Simulation summary

Q: What does PBEsol ΔSCF on r²SCAN+rVV10 geometries give for a surface C atom (bonded to 3 H, and to F of the adsorbate; 0.8 Å above the adsorbate-free surface's top heavy atom) beside reacted F2 (split into CH3F (with CH3 from the slab, with no bond to the surface) and F (on Si)) on α-cristobalite SiO2(101) surface with 4.9 Si-CH3 groups per nm² (adsorption density 0.61 nm⁻²) (remark: its lab check passed, but had no case like this; other products may be lower)?
A: The C 1s BE (vs. E_vac of the adsorbate-free surface, one-point calibration to experiment) is 291.87 eV.